With the study of a defect (r²SCAN+rVV10, against HSE06's band edges), we obtain for a Ge dopant on an As site (GeAs) in K₃BiAs₆Se₁₂ [No. 147] a defect's formation energy in mid-gap, under the growth that favours it of 0.45 eV.
Calculations on a H interstitial defect (Hᵢ) in As₂TeS₂ [No. 14] with the study of a defect (r²SCAN+rVV10, against HSE06's band edges) yield a defect's formation energy in mid-gap, under the growth that favours it of 1.37 eV.
Calculations on interstitial H in CsPb2F5 [I4/mmm] with the study of a defect (r²SCAN+rVV10, against HSE06's band edges) yield a defect's formation energy in mid-gap, under the growth that favours it of 0.99 eV.
Calculations on Al on Ti's site in ilmenite-type TiSnO3 [R-3] with the study of a defect (r²SCAN+rVV10, against HSE06's band edges) yield a defect's formation energy in mid-gap, under the growth that favours it of 0.01 eV.
With the study of a defect (r²SCAN, against HSE06's band edges), we obtain for interstitial H in Cd4BeTe5 [Imm2] a defect's formation energy in mid-gap, under the growth that favours it of 1.65 eV.
With the study of a defect (r²SCAN+rVV10, against HSE06's band edges), we obtain for a H interstitial defect (Hᵢ) in vacancy-ordered double perovskite cesium tellurium chloride a defect's formation energy in mid-gap, under the growth that favours it of 1.51 eV.
With the study of a defect (r²SCAN, against HSE06's band edges), we obtain for P on S's site in ZnAl2S4 [P1] a defect's formation energy in mid-gap, under the growth that favours it of 1.32 eV.
Calculations on a H interstitial defect (Hᵢ) in Cs₂AgSbCl₆ (cesium silver antimony chloride) [No. 166] with the study of a defect (r²SCAN+rVV10, against HSE06's band edges) yield a defect's formation energy in mid-gap, under the growth that favours it of 1.66 eV and a formation energy of interstitial H⁺ at the valence-band top of 0.49 eV.
With the study of a defect (r²SCAN+rVV10, against HSE06's band edges), we obtain for interstitial H in CsSrSb [P4/nmm] a defect's formation energy in mid-gap, under the growth that favours it of 1.33 eV.
With the study of a defect (r²SCAN, against HSE06's band edges), we obtain for a H interstitial defect (Hᵢ) in BaAl₂S₄ (barium thioaluminate) [No. 66] a defect's formation energy in mid-gap, under the growth that favours it of 2.17 eV.
With the study of a defect (r²SCAN, against HSE06's band edges), we obtain for a H interstitial defect (Hᵢ) in Cu₃TaTe₄ (copper tantalum telluride) [No. 215] a defect's formation energy in mid-gap, under the growth that favours it of 1.83 eV.
With the study of a defect (r²SCAN, against HSE06's band edges), we obtain for interstitial H in NaSrSb [P4/nmm] a defect's formation energy in mid-gap, under the growth that favours it of 0.88 eV.
Calculations on a P dopant on a S site (PS) in Er₂TeS₂ [No. 71] with the study of a defect (r²SCAN+rVV10, against HSE06's band edges, with one trapped carrier's self-interaction removed) yield a defect's formation energy in mid-gap, under the growth that favours it of 1.23 eV.
Calculations on a H interstitial defect (Hᵢ) in Ba₂InSbTe₅ [No. 36] with the study of a defect (r²SCAN+rVV10, against HSE06's band edges) yield a defect's formation energy in mid-gap, under the growth that favours it of 1.46 eV and a formation energy of interstitial H⁺ at the valence-band top of 0.87 eV.
With the study of a defect (r²SCAN, against HSE06's band edges), we obtain for a H interstitial defect (Hᵢ) in SrY₂S₄ [No. 227] a defect's formation energy in mid-gap, under the growth that favours it of 1.43 eV.
With the study of a defect (r²SCAN, against HSE06's band edges), we obtain for a P dopant on a S site (PS) in Rb₂Zn₃S₄ [No. 72] a defect's formation energy in mid-gap, under the growth that favours it of 0.87 eV.
With the study of a defect (r²SCAN, against HSE06's band edges, with one trapped carrier's self-interaction removed), we obtain for N on O's site in UO2Br2 [Pnma] a defect's formation energy in mid-gap, under the growth that favours it of 3.66 eV.
Calculations on a P dopant on a S site (PS) in LaScS₃ [No. 62] with the study of a defect (r²SCAN, against HSE06's band edges) yield a defect's formation energy in mid-gap, under the growth that favours it of 1.12 eV.
Calculations on interstitial H (Hᵢ) in K₂ZnH₄ (potassium tetrahydridozincate) [No. 11] with the study of a defect (r²SCAN+rVV10, against HSE06's band edges) yield a defect's formation energy in mid-gap, under the growth that favours it of 1.01 eV.
With the study of a defect (r²SCAN, against HSE06's band edges), we obtain for a H interstitial defect (Hᵢ) in AgMg₂InTe₄ [No. 121] a defect's formation energy in mid-gap, under the growth that favours it of 1.71 eV and a formation energy of interstitial H⁺ at the valence-band top of 0.71 eV.
With the study of a defect (r²SCAN, against HSE06's band edges), we obtain for interstitial H (Hᵢ) in PrAlH₆ [No. 166] a defect's formation energy in mid-gap, under the growth that favours it of 0.65 eV.
With the study of a defect (r²SCAN+rVV10, against HSE06's band edges), we obtain for a H interstitial defect (Hᵢ) in Na₂ThTe₃ [No. 15] a defect's formation energy in mid-gap, under the growth that favours it of 1.67 eV.
Calculations on a H interstitial defect (Hᵢ) in Cd₂PdF₆ [No. 64] with the study of a defect (r²SCAN+rVV10, against HSE06's band edges) yield a defect's formation energy in mid-gap, under the growth that favours it of 2.06 eV.
With the study of a defect (r²SCAN+rVV10, against HSE06's band edges), we obtain for a Na dopant on a Sr site (NaSr) in Sr₂NI (strontium nitride iodide) [No. 166] a defect's formation energy in mid-gap, under the growth that favours it of 1.15 eV and a peak of the defect's emission of 1.71 eV.
With the study of a defect (r²SCAN+rVV10, against HSE06's band edges), we obtain for a H interstitial defect (Hᵢ) in CsCu₂NbTe₄ [No. 28] a defect's formation energy in mid-gap, under the growth that favours it of 1.75 eV and a formation energy of interstitial H⁺ at the valence-band top of 1.20 eV.
Calculations on S on Cl's site in tetragonal CsPb2Cl5 [I4/mcm] with the study of a defect (r²SCAN+rVV10, against HSE06's band edges) yield a defect's formation energy in mid-gap, under the growth that favours it of 0.23 eV.
With the study of a defect (r²SCAN+rVV10, against HSE06's band edges), we obtain for a H interstitial defect (Hᵢ) in TaS₂Cl₂ [No. 12] a defect's formation energy in mid-gap, under the growth that favours it of 1.40 eV and a formation energy of interstitial H⁺ at the valence-band top of 1.64 eV.
Calculations on interstitial H in Ba2AgInTe4 [I-42m] with the study of a defect (r²SCAN, against HSE06's band edges) yield a defect's formation energy in mid-gap, under the growth that favours it of 1.55 eV and a formation energy of interstitial H⁺ at the valence-band top of 0.68 eV.
Calculations on P on S's site in Zn2GeS4 [I-4] with the study of a defect (r²SCAN+rVV10, against HSE06's band edges) yield a defect's formation energy in mid-gap, under the growth that favours it of 1.44 eV.
With the study of a defect (r²SCAN+rVV10, against HSE06's band edges), we obtain for a H interstitial defect (Hᵢ) in Pb₂BI₇ [No. 1] a defect's formation energy in mid-gap, under the growth that favours it of 1.99 eV.
Calculations on a H interstitial defect (Hᵢ) in NaLaSiSe₄ [No. 40] with the study of a defect (r²SCAN+rVV10, against HSE06's band edges) yield a defect's formation energy in mid-gap, under the growth that favours it of 1.79 eV and a formation energy of interstitial H⁺ at the valence-band top of 0.40 eV.
With the study of a defect (r²SCAN+rVV10, against HSE06's band edges), we obtain for a H interstitial defect (Hᵢ) in Pd₃P₂S₈ (palladium thiophosphate) [No. 164] a defect's formation energy in mid-gap, under the growth that favours it of 1.20 eV.